{"formula": "a 5-atom Au cluster on monolayer 1T-PtSe2", "case": "lowest heaped or upright form", "xc": "r²SCAN+rVV10", "closest Au···Au contact within the cluster [Å]": 2.63, "nearest-neighbour distance to surface Se [Å]": 2.41, "net Bader charge of the cluster [e]": -0.06, "μ_spin(cluster), Hirshfeld [Bohr magnetons]": 0.0, "metal–support adhesion energy of the whole cluster, with the free cluster held in its adsorbed shape (positive if bound) [eV]": 3.22}